Simulation summary

AuRb5O2Te (space group P4/mmm) by HSE06 => mass density 4.221 g/cm³, average nearest-neighbour interatomic distance 2.664 angstrom, lattice constant a 5.685 angstrom, c 9.542 angstrom, mean Rb–neighbor distance (2 nearest neighbors) 2.839 angstrom
Mo10NbTi3Ta2 (space group Amm2) by r2SCAN => mass density 10.10 g/cm³, average nearest-neighbour interatomic distance 2.736 angstrom, lattice constant a 6.346 angstrom, b-axis lattice constant 6.349 angstrom, c 12.72 angstrom, mean Nb–neighbor distance (8 nearest neighbors) 2.758 angstrom
Co3Re2CuSi3 (space group Amm2) by r2SCAN => mass density 10.77 g/cm³, average nearest-neighbour interatomic distance 2.289 angstrom, lattice constant a 3.686 angstrom, b-axis lattice constant 10.23 angstrom, c 5.698 angstrom, mean Re–neighbor distance (15 nearest neighbors) 2.746 angstrom
Nb2Au12ZnNi (space group I4/mmm) by r2SCAN => mass density 16.31 g/cm³, average nearest-neighbour interatomic distance 2.848 angstrom, lattice constant a 5.710 angstrom, c 16.70 angstrom, mean Ni–neighbor distance (12 nearest neighbors) 2.867 angstrom, mean Zn–neighbor distance (12 nearest neighbors) 2.877 angstrom
In2Lu6S11O (space group P1) by r2SCAN => mass density 5.980 g/cm³, average nearest-neighbour interatomic distance 2.527 angstrom, lattice constant a 7.672 angstrom, b-axis lattice constant 7.711 angstrom, c 7.736 angstrom, mean O–neighbor distance (4 nearest neighbors) 2.348 angstrom
BiTl2Na2Cs2Sb (space group Pm) by HSE06 => mass density 5.291 g/cm³, average nearest-neighbour interatomic distance 3.335 angstrom, mean Bi–neighbor distance (6 nearest neighbors) 3.242 angstrom, mean Sb–neighbor distance (6 nearest neighbors) 3.196 angstrom
TiZrMg2O6 (space group R3) by HSE06 => mass density 4.376 g/cm³, average nearest-neighbour interatomic distance 1.964 angstrom, lattice constant a 5.168 angstrom, c 13.96 angstrom, mean Ti–neighbor distance (3 nearest neighbors) 1.882 angstrom, mean Zr–neighbor distance (3 nearest neighbors) 2.003 angstrom
Na3Cs5Te8 (space group Cm) by PBEsol => mass density 4.554 g/cm³, average nearest-neighbour interatomic distance 3.266 angstrom, lattice constant a 13.17 angstrom, b-axis lattice constant 9.831 angstrom, c 9.883 angstrom, angle between the a and c axes of the conventional cell 90.01 degrees
CoGa3Zr8 (space group P422) by r2SCAN => mass density 6.950 g/cm³, average nearest-neighbour interatomic distance 2.764 angstrom, lattice constant a 6.664 angstrom, c 5.369 angstrom, mean Co–neighbor distance (10 nearest neighbors) 2.780 angstrom, mean Ga–neighbor distance (10 nearest neighbors) 2.827 angstrom
Cu2Rh3Lu3Mg (space group Amm2) by r2SCAN => mass density 10.15 g/cm³, average nearest-neighbour interatomic distance 2.658 angstrom, lattice constant a 3.923 angstrom, b-axis lattice constant 11.83 angstrom, c 6.942 angstrom, mean Cu–neighbor distance (12 nearest neighbors) 2.900 angstrom
ZnMg3Ba4Ge4 (space group Imm2) by r2SCAN => mass density 4.493 g/cm³, average nearest-neighbour interatomic distance 2.957 angstrom, lattice constant a 4.655 angstrom, b-axis lattice constant 19.26 angstrom, c 8.065 angstrom, mean Zn–neighbor distance (3 nearest neighbors) 2.649 angstrom
MgAl2Se2Te2 (space group C2) by HSE06 => mass density 4.009 g/cm³, average nearest-neighbour interatomic distance 2.495 angstrom, lattice constant a 8.367 angstrom, b-axis lattice constant 11.19 angstrom, c 5.951 angstrom, angle between the a and c axes of the conventional cell 133.1 degrees
InPd3NiGd (space group R3m) by PBEsol => mass density 10.74 g/cm³, average nearest-neighbour interatomic distance 2.690 angstrom, lattice constant a 5.316 angstrom, c 12.32 angstrom, mean Ni–neighbor distance (6 nearest neighbors) 2.564 angstrom, mean Pd–neighbor distance (6 nearest neighbors) 2.626 angstrom
Cd3SbBr3 (space group Pm-3m) by r2SCAN => mass density 5.815 g/cm³, average nearest-neighbour interatomic distance 2.922 angstrom, lattice constant a 5.843 angstrom, mean Cd–neighbor distance (6 nearest neighbors) 2.922 angstrom
NbRbCsI6 (space group F-43m) by r2SCAN => mass density 4.589 g/cm³, average nearest-neighbour interatomic distance 3.093 angstrom, lattice constant a 11.58 angstrom, mean Cs–neighbor distance (12 nearest neighbors) 4.095 angstrom, mean Rb–neighbor distance (12 nearest neighbors) 4.095 angstrom
Cr4Lu3LaC2Si4 (space group Amm2) by r2SCAN => mass density 7.441 g/cm³, average nearest-neighbour interatomic distance 2.244 angstrom, lattice constant a 5.568 angstrom, b-axis lattice constant 5.572 angstrom, c 14.50 angstrom, average distance from La to the nearest atom 2.574 angstrom